DFT results

At the r²SCAN + Boltzmann transport with a constant mean free path level, SrHgSn (space group P6_3mc, hexagonal) (cell and coordinates from the r²SCAN meta-GGA) (remark: this method missed its lab check; its Fermi surface is small, so slight doping could change this greatly) shows an ordinary weak-field Hall coefficient at 295 K (negative if electron-like) (field along a) of -43.9 ×10⁻¹⁰ m³/C, an ordinary weak-field Hall coefficient at 295 K (negative if electron-like) (field along c) of -147 ×10⁻¹⁰ m³/C and an ordinary weak-field Hall coefficient at 295 K (negative if electron-like) (averaged over directions) of -78.1 ×10⁻¹⁰ m³/C.
According to r²SCAN + spin-orbit coupling + Boltzmann transport with a constant mean free path, Hf2PdSb3 (space group P-4m2, tetragonal) (cell and coordinates from the r²SCAN meta-GGA) (remark: the same calculation in r2SCAN missed its lab check; so anisotropic that a polycrystal's value can lie far from the mean) has an ordinary weak-field Hall coefficient at 295 K (negative if electron-like) (field along a) of 7.09 ×10⁻¹⁰ m³/C, an ordinary weak-field Hall coefficient at 295 K (negative if electron-like) (field along c) of 0.272 ×10⁻¹⁰ m³/C and an ordinary weak-field Hall coefficient at 295 K (negative if electron-like) (averaged over directions) of 4.82 ×10⁻¹⁰ m³/C.
At the r²SCAN + spin-orbit coupling + Boltzmann transport with a constant mean free path level, Na2AuSn3 (space group P63/mmc) (r2SCAN structure) (remark: the same calculation in r2SCAN missed its lab check; the mean Hall coefficient's sign depends on the scattering that is assumed) shows an ordinary weak-field Hall coefficient at 295 K (negative if electron-like) (field along a) of -12.9 ×10⁻¹⁰ m³/C, an ordinary weak-field Hall coefficient at 295 K (negative if electron-like) (field along c) of 14.7 ×10⁻¹⁰ m³/C and an ordinary weak-field Hall coefficient at 295 K (negative if electron-like) (averaged over directions) of -3.70 ×10⁻¹⁰ m³/C.
According to PBEsol + Boltzmann transport with a constant relaxation time, LiBi (space group P4/mmm) (r2SCAN structure) (remark: the same calculation in r2SCAN missed its lab check on Hall coefficients for a constant mean free path; a component's sign depends on the scattering that is assumed; so anisotropic that a polycrystal's value can lie far from the mean) has an ordinary weak-field Hall coefficient at 295 K (negative if electron-like) (field along a) of 0.685 ×10⁻¹⁰ m³/C, an ordinary weak-field Hall coefficient at 295 K (negative if electron-like) (field along c) of -0.363 ×10⁻¹⁰ m³/C and an ordinary weak-field Hall coefficient at 295 K (negative if electron-like) (averaged over directions) of 0.335 ×10⁻¹⁰ m³/C.
According to HSE06 + Boltzmann transport with a constant relaxation time, FeAl6 (space group Cmcm) (r2SCAN structure, axes b < a < c) (remark: the same calculation in r2SCAN missed its lab check on Hall coefficients for a constant mean free path; a component's sign depends on the scattering that is assumed; so anisotropic that a polycrystal's value can lie far from the mean) has an ordinary weak-field Hall coefficient at 295 K (negative if electron-like) (field along a) of -0.556 ×10⁻¹⁰ m³/C, an ordinary weak-field Hall coefficient at 295 K (negative if electron-like) (field along b) of 4.36 ×10⁻¹⁰ m³/C, an ordinary weak-field Hall coefficient at 295 K (negative if electron-like) (field along c) of 20.2 ×10⁻¹⁰ m³/C and an ordinary weak-field Hall coefficient at 295 K (negative if electron-like) (averaged over directions) of 8.01 ×10⁻¹⁰ m³/C.
At the r²SCAN + spin-orbit coupling + Boltzmann transport with a constant mean free path level, NiCuSb2 (space group P-3m1, trigonal) (cell and coordinates from the r²SCAN meta-GGA) (remark: the same calculation in r2SCAN missed its lab check; the mean Hall coefficient's sign depends on the scattering that is assumed) shows an ordinary weak-field Hall coefficient at 295 K (negative if electron-like) (field along a) of 1.17 ×10⁻¹⁰ m³/C, an ordinary weak-field Hall coefficient at 295 K (negative if electron-like) (field along c) of 1.06 ×10⁻¹⁰ m³/C and an ordinary weak-field Hall coefficient at 295 K (negative if electron-like) (averaged over directions) of 1.13 ×10⁻¹⁰ m³/C.
At the HSE06 + Boltzmann transport with a constant mean free path level, CaPtCd (space group Pnma, orthorhombic) (DFT-r2SCAN optimised structure, b_0 < a_0 < c_0) (remark: the same calculation in r2SCAN missed its lab check) shows an ordinary weak-field Hall coefficient at 295 K (negative if electron-like) (field along a) of 0.244 ×10⁻¹⁰ m³/C, an ordinary weak-field Hall coefficient at 295 K (negative if electron-like) (field along b) of -3.44 ×10⁻¹⁰ m³/C, an ordinary weak-field Hall coefficient at 295 K (negative if electron-like) (field along c) of -1.40 ×10⁻¹⁰ m³/C and an ordinary weak-field Hall coefficient at 295 K (negative if electron-like) (averaged over directions) of -1.53 ×10⁻¹⁰ m³/C.
At the PBEsol + Boltzmann transport with a constant relaxation time level, D022 Al3Ti (cell and coordinates from the r²SCAN meta-GGA) (remark: the same calculation in r2SCAN missed its lab check on Hall coefficients for a constant mean free path; a component's sign depends on the scattering that is assumed) shows an ordinary weak-field Hall coefficient at 295 K (negative if electron-like) (field along a) of -0.263 ×10⁻¹⁰ m³/C, an ordinary weak-field Hall coefficient at 295 K (negative if electron-like) (field along c) of 1.26 ×10⁻¹⁰ m³/C and an ordinary weak-field Hall coefficient at 295 K (negative if electron-like) (averaged over directions) of 0.244 ×10⁻¹⁰ m³/C.
At the HSE06 + Boltzmann transport with a constant relaxation time level, ScOs3B4 (space group Cmcm, orthorhombic) (geometry optimized at the r²SCAN level, axis convention a < c < b) (remark: the same calculation in r2SCAN missed its lab check on Hall coefficients for a constant mean free path; the mean Hall coefficient's sign depends on the scattering that is assumed; so anisotropic that a polycrystal's value can lie far from the mean; numerically unsure, as it hardly conducts in one direction) shows an ordinary weak-field Hall coefficient at 295 K (negative if electron-like) (field along a) of 0.163 ×10⁻¹⁰ m³/C, an ordinary weak-field Hall coefficient at 295 K (negative if electron-like) (field along b) of -2.84 ×10⁻¹⁰ m³/C, an ordinary weak-field Hall coefficient at 295 K (negative if electron-like) (field along c) of -14.5 ×10⁻¹⁰ m³/C and an ordinary weak-field Hall coefficient at 295 K (negative if electron-like) (averaged over directions) of -5.73 ×10⁻¹⁰ m³/C.
At the LAK + Boltzmann transport with a constant mean free path level, CsHg (space group P-1, triclinic) (crystal structure from r²SCAN, cell edges a, b, c in order of increasing length) (remark: the same calculation in r2SCAN missed its lab check; the mean Hall coefficient's sign depends on the scattering that is assumed) shows an ordinary weak-field Hall coefficient at 295 K (negative if electron-like) (averaged over directions) of 1.50 ×10⁻¹⁰ m³/C.
According to PBEsol + Boltzmann transport with a constant relaxation time, LuIr3B2 (space group P6/mmm, hexagonal) (cell and coordinates from the r²SCAN meta-GGA) (remark: the same calculation in r2SCAN missed its lab check on Hall coefficients for a constant mean free path; the mean Hall coefficient's sign depends on the scattering that is assumed; so anisotropic that a polycrystal's value can lie far from the mean) has an ordinary weak-field Hall coefficient at 295 K (negative if electron-like) (field along a) of 2.46 ×10⁻¹⁰ m³/C, an ordinary weak-field Hall coefficient at 295 K (negative if electron-like) (field along c) of -6.76 ×10⁻¹⁰ m³/C and an ordinary weak-field Hall coefficient at 295 K (negative if electron-like) (averaged over directions) of -0.612 ×10⁻¹⁰ m³/C.
According to HSE06 + Boltzmann transport with a constant mean free path, L12 Ag3In (cell and coordinates from the r²SCAN meta-GGA) (remark: the same calculation in r2SCAN missed its lab check) has an ordinary weak-field Hall coefficient at 295 K (negative if electron-like) of -0.027 ×10⁻¹⁰ m³/C.
According to HSE06 + Boltzmann transport with a constant mean free path, A15 Mo3Ir (cell and coordinates from the r²SCAN meta-GGA) (remark: the same calculation in r2SCAN missed its lab check; the lattice has imaginary phonons at 295 K in one or more functionals; the mean Hall coefficient's sign depends on the scattering that is assumed) has an ordinary weak-field Hall coefficient at 295 K (negative if electron-like) of -0.255 ×10⁻¹⁰ m³/C.
According to r²SCAN + spin-orbit coupling + Boltzmann transport with a constant mean free path, Pt2Te3 (space group R-3m, rhombohedral) (cell and coordinates from the r²SCAN meta-GGA) (remark: the same calculation in r2SCAN missed its lab check; without dispersion, so weakly bound layers or chains may lie too far apart; so anisotropic that a polycrystal's value can lie far from the mean) has an ordinary weak-field Hall coefficient at 295 K (negative if electron-like) (field along a) of 7.13 ×10⁻¹⁰ m³/C, an ordinary weak-field Hall coefficient at 295 K (negative if electron-like) (field along c) of 7.64 ×10⁻¹⁰ m³/C and an ordinary weak-field Hall coefficient at 295 K (negative if electron-like) (averaged over directions) of 7.30 ×10⁻¹⁰ m³/C.
At the HSE06 + Boltzmann transport with a constant mean free path level, Pd5ZnP (space group P4/mmm, tetragonal) (cell and coordinates from the r²SCAN meta-GGA) (remark: the same calculation in r2SCAN missed its lab check) shows an ordinary weak-field Hall coefficient at 295 K (negative if electron-like) (field along a) of 3.92 ×10⁻¹⁰ m³/C, an ordinary weak-field Hall coefficient at 295 K (negative if electron-like) (field along c) of -0.639 ×10⁻¹⁰ m³/C and an ordinary weak-field Hall coefficient at 295 K (negative if electron-like) (averaged over directions) of 2.40 ×10⁻¹⁰ m³/C.
At the r²SCAN + spin-orbit coupling + Boltzmann transport with a constant relaxation time level, Lu3BC3 (space group Cmcm, orthorhombic) (crystal structure from r²SCAN, cell edges a, b, c in order of increasing length) (remark: the same calculation in r2SCAN missed its lab check on Hall coefficients for a constant mean free path) shows an ordinary weak-field Hall coefficient at 295 K (negative if electron-like) (field along a) of -16.7 ×10⁻¹⁰ m³/C, an ordinary weak-field Hall coefficient at 295 K (negative if electron-like) (field along b) of -13.0 ×10⁻¹⁰ m³/C, an ordinary weak-field Hall coefficient at 295 K (negative if electron-like) (field along c) of 29.9 ×10⁻¹⁰ m³/C and an ordinary weak-field Hall coefficient at 295 K (negative if electron-like) (averaged over directions) of 0.069 ×10⁻¹⁰ m³/C.
At the PBEsol + Boltzmann transport with electron-phonon scattering level, B19 AuCd (space group Pmma) (axes b < a < c) (remark: the same calculation in r2SCAN missed its lab check on Hall coefficients for a constant mean free path) shows an ordinary weak-field Hall coefficient at 295 K (negative if electron-like) (field along a) of -0.108 ×10⁻¹⁰ m³/C, an ordinary weak-field Hall coefficient at 295 K (negative if electron-like) (field along b) of -0.287 ×10⁻¹⁰ m³/C, an ordinary weak-field Hall coefficient at 295 K (negative if electron-like) (field along c) of 0.064 ×10⁻¹⁰ m³/C, an ordinary weak-field Hall coefficient at 295 K (negative if electron-like) (averaged over directions) of -0.110 ×10⁻¹⁰ m³/C and a phonon-limited Hall mobility at 295 K (from the means over directions) of 1.8 cm²/(V s).
According to PBEsol + Boltzmann transport with a constant relaxation time, CaCu4P2 (space group P4_2/mnm, tetragonal) (cell and coordinates from the r²SCAN meta-GGA) (remark: the same calculation in r2SCAN missed its lab check on Hall coefficients for a constant mean free path; so anisotropic that a polycrystal's value can lie far from the mean) has an ordinary weak-field Hall coefficient at 295 K (negative if electron-like) (field along a) of 4.04 ×10⁻¹⁰ m³/C, an ordinary weak-field Hall coefficient at 295 K (negative if electron-like) (field along c) of -19.1 ×10⁻¹⁰ m³/C and an ordinary weak-field Hall coefficient at 295 K (negative if electron-like) (averaged over directions) of -3.67 ×10⁻¹⁰ m³/C.
According to PBEsol + Boltzmann transport with a constant mean free path, A15 V3Ir (space group Pm-3n, cubic) (cell and coordinates from the r²SCAN meta-GGA) (remark: the same calculation in r2SCAN missed its lab check; the mean Hall coefficient's sign depends on the scattering that is assumed) has an ordinary weak-field Hall coefficient at 295 K (negative if electron-like) of -1.18 ×10⁻¹⁰ m³/C.
According to PBEsol + Boltzmann transport with a constant mean free path, antiperovskite Ni3InN (cell and coordinates from the r²SCAN meta-GGA) (remark: the same calculation in r2SCAN missed its lab check) has an ordinary weak-field Hall coefficient at 295 K (negative if electron-like) of 6.24 ×10⁻¹⁰ m³/C.
According to PBEsol + Boltzmann transport with a constant relaxation time, SrHg3 (space group P6_3/mmc, hexagonal) (cell and coordinates from the r²SCAN meta-GGA) (remark: the same calculation in r2SCAN missed its lab check on Hall coefficients for a constant mean free path; a component's sign depends on the scattering that is assumed) has an ordinary weak-field Hall coefficient at 295 K (negative if electron-like) (field along a) of -3.05 ×10⁻¹⁰ m³/C, an ordinary weak-field Hall coefficient at 295 K (negative if electron-like) (field along c) of 0.057 ×10⁻¹⁰ m³/C and an ordinary weak-field Hall coefficient at 295 K (negative if electron-like) (averaged over directions) of -2.01 ×10⁻¹⁰ m³/C.
At the PBEsol + Boltzmann transport with a constant mean free path level, ZrNi2Si2 (space group I4/mmm, tetragonal) (cell and coordinates from the r²SCAN meta-GGA) (remark: the same calculation in r2SCAN missed its lab check) shows an ordinary weak-field Hall coefficient at 295 K (negative if electron-like) (field along a) of 0.989 ×10⁻¹⁰ m³/C, an ordinary weak-field Hall coefficient at 295 K (negative if electron-like) (field along c) of 0.166 ×10⁻¹⁰ m³/C and an ordinary weak-field Hall coefficient at 295 K (negative if electron-like) (averaged over directions) of 0.715 ×10⁻¹⁰ m³/C.
At the r²SCAN + Boltzmann transport with a constant relaxation time level, famatinite Cu3SbS4 (cell and coordinates from the r²SCAN meta-GGA) (remark: this method missed its lab check on Hall coefficients for a constant mean free path; it has a gap, or nearly one, in some functional, so may be no metal; the mean Hall coefficient's sign depends on the scattering that is assumed) shows an ordinary weak-field Hall coefficient at 295 K (negative if electron-like) (field along a) of -29.6 ×10⁻¹⁰ m³/C, an ordinary weak-field Hall coefficient at 295 K (negative if electron-like) (field along c) of -65.5 ×10⁻¹⁰ m³/C and an ordinary weak-field Hall coefficient at 295 K (negative if electron-like) (averaged over directions) of -41.6 ×10⁻¹⁰ m³/C.
At the r²SCAN + spin-orbit coupling + Boltzmann transport with a constant mean free path level, La5Pb3As (space group P6_3/mcm, hexagonal) (cell and coordinates from the r²SCAN meta-GGA) (remark: the same calculation in r2SCAN missed its lab check; its Fermi surface is small, so slight doping could change this greatly; the mean Hall coefficient's sign depends on the scattering that is assumed) shows an ordinary weak-field Hall coefficient at 295 K (negative if electron-like) (field along a) of -27.2 ×10⁻¹⁰ m³/C, an ordinary weak-field Hall coefficient at 295 K (negative if electron-like) (field along c) of -541 ×10⁻¹⁰ m³/C and an ordinary weak-field Hall coefficient at 295 K (negative if electron-like) (averaged over directions) of -198 ×10⁻¹⁰ m³/C.
According to HSE06 + Boltzmann transport with a constant relaxation time, BaCd11 (space group I4_1/amd, tetragonal) (cell and coordinates from the r²SCAN meta-GGA) (remark: the same calculation in r2SCAN missed its lab check on Hall coefficients for a constant mean free path; the mean Hall coefficient's sign depends on the scattering that is assumed) has an ordinary weak-field Hall coefficient at 295 K (negative if electron-like) (field along a) of -2.16 ×10⁻¹⁰ m³/C, an ordinary weak-field Hall coefficient at 295 K (negative if electron-like) (field along c) of -3.67 ×10⁻¹⁰ m³/C and an ordinary weak-field Hall coefficient at 295 K (negative if electron-like) (averaged over directions) of -2.66 ×10⁻¹⁰ m³/C.
At the HSE06 + Boltzmann transport with a constant mean free path level, YPtP (space group P-6m2, hexagonal) (cell and coordinates from the r²SCAN meta-GGA) (remark: the same calculation in r2SCAN missed its lab check; a component's sign depends on the scattering that is assumed) shows an ordinary weak-field Hall coefficient at 295 K (negative if electron-like) (field along a) of -1.34 ×10⁻¹⁰ m³/C, an ordinary weak-field Hall coefficient at 295 K (negative if electron-like) (field along c) of 13.0 ×10⁻¹⁰ m³/C and an ordinary weak-field Hall coefficient at 295 K (negative if electron-like) (averaged over directions) of 3.45 ×10⁻¹⁰ m³/C.
At the LAK + Boltzmann transport with a constant relaxation time level, Re3As7 (space group Im-3m, cubic) (cell and coordinates from the r²SCAN meta-GGA) (remark: the same calculation in r2SCAN missed its lab check on Hall coefficients for a constant mean free path; the mean Hall coefficient's sign depends on the scattering that is assumed) shows an ordinary weak-field Hall coefficient at 295 K (negative if electron-like) of 4.82 ×10⁻¹⁰ m³/C.
At the PBEsol + Boltzmann transport with a constant mean free path level, LuCuSi (space group P6_3/mmc, hexagonal) (cell and coordinates from the r²SCAN meta-GGA) (remark: the same calculation in r2SCAN missed its lab check; the mean Hall coefficient's sign depends on the scattering that is assumed) shows an ordinary weak-field Hall coefficient at 295 K (negative if electron-like) (field along a) of -1.15 ×10⁻¹⁰ m³/C, an ordinary weak-field Hall coefficient at 295 K (negative if electron-like) (field along c) of -3.55 ×10⁻¹⁰ m³/C and an ordinary weak-field Hall coefficient at 295 K (negative if electron-like) (averaged over directions) of -1.95 ×10⁻¹⁰ m³/C.
According to r²SCAN + Boltzmann transport with a constant mean free path, CaPtP (space group Pmc2_1, orthorhombic) (geometry optimized at the r²SCAN level, axis convention a < c < b) (remark: this method missed its lab check; its Fermi surface is small, so slight doping could change this greatly; it has a gap, or nearly one, in some functional, so may be no metal; a component's sign depends on the scattering that is assumed; the bands' parts of the mean Hall coefficient nearly cancel, so unequal scattering could change even its sign; so anisotropic that a polycrystal's value can lie far from the mean) has an ordinary weak-field Hall coefficient at 295 K (negative if electron-like) (field along a) of 299 ×10⁻¹⁰ m³/C, an ordinary weak-field Hall coefficient at 295 K (negative if electron-like) (field along b) of 179 ×10⁻¹⁰ m³/C, an ordinary weak-field Hall coefficient at 295 K (negative if electron-like) (field along c) of -144 ×10⁻¹⁰ m³/C and an ordinary weak-field Hall coefficient at 295 K (negative if electron-like) (averaged over directions) of 112 ×10⁻¹⁰ m³/C.
According to PBEsol + Boltzmann transport with a constant mean free path, CaPtGe2 (space group Immm) (r2SCAN structure, axes a < b < c) (remark: the same calculation in r2SCAN missed its lab check; a component's sign depends on the scattering that is assumed; so anisotropic that a polycrystal's value can lie far from the mean) has an ordinary weak-field Hall coefficient at 295 K (negative if electron-like) (field along a) of -3.27 ×10⁻¹⁰ m³/C, an ordinary weak-field Hall coefficient at 295 K (negative if electron-like) (field along b) of 2.22 ×10⁻¹⁰ m³/C, an ordinary weak-field Hall coefficient at 295 K (negative if electron-like) (field along c) of -0.986 ×10⁻¹⁰ m³/C and an ordinary weak-field Hall coefficient at 295 K (negative if electron-like) (averaged over directions) of -0.678 ×10⁻¹⁰ m³/C.
At the r²SCAN + Boltzmann transport with a constant mean free path level, cubic Laves phase Al2Y (cell and coordinates from the r²SCAN meta-GGA) (remark: this method missed its lab check) shows an ordinary weak-field Hall coefficient at 295 K (negative if electron-like) of 2.22 ×10⁻¹⁰ m³/C.
At the LAK + Boltzmann transport with a constant mean free path level, Ba3CrN3 (space group P6_3/m, hexagonal) (cell and coordinates from the r²SCAN meta-GGA) (remark: the same calculation in r2SCAN missed its lab check; the structure isn't fully relaxed; a component's sign depends on the scattering that is assumed; so anisotropic that a polycrystal's value can lie far from the mean; numerically unsure, as it hardly conducts in one direction) shows an ordinary weak-field Hall coefficient at 295 K (negative if electron-like) (field along a) of -3.52 ×10⁻¹⁰ m³/C, an ordinary weak-field Hall coefficient at 295 K (negative if electron-like) (field along c) of 535 ×10⁻¹⁰ m³/C and an ordinary weak-field Hall coefficient at 295 K (negative if electron-like) (averaged over directions) of 176 ×10⁻¹⁰ m³/C.